Computed values

thermal ALD of Ru on Ru(10-15) from Ru(chd)(CO)3, then H2, doses: 10 Pa for 2 s then 100 Pa for 10 s, with 5 s purges, chd: 1,3-cyclohexadiene / a mean-field microkinetic model on rev-vdW-DF2 (worse than guessing on published processes) (remark: this model missed its lab check; every site acts as a step edge in the model; the precursor already loosens a ligand as it lands; the model has no sink for the precursor's carbon, so any that stays limits growth; no growth of Ru; that may be false, as this functional puts deposition too far uphill) / net Ru growth per cycle (100 °C) 0.019 atoms/nm²